Calculated properties

amorphous InGaZnO4 of low density (5.24 g/cm³), Ga atom (bonded to 5 O at 1.85 to 2.05 Å), defect-free, quenched sample 1 by HSE06 on r²SCAN geometries (remark: such values missed their lab check; a learned potential made the glass; the sign means little, as η is near 1) → C_Q (e²qQ/h) of ⁷¹Ga -8.7 MHz